Simulation summary

| Compound | Space group | System | Theory | Result |
|---|---|---|---|---|
| TbO(OH) | P21/m | holes | DFT-HSE06 | thermoelectric power at 900 K and a carrier density of 1e+18 cm⁻³ 747 μV/K; thermoelectric power at 900 K and a carrier density of 1e+19 cm⁻³ 549 μV/K; thermoelectric power at 900 K and a carrier density of 1e+20 cm⁻³ 353 μV/K; thermoelectric power at 900 K and a carrier density of 1e+21 cm⁻³ 177 μV/K |
| Ba2YInS5 | Cmc21, #36 | - | r²SCAN+rVV10 | specific heat at constant volume at 298 K 0.328 J/(g K) |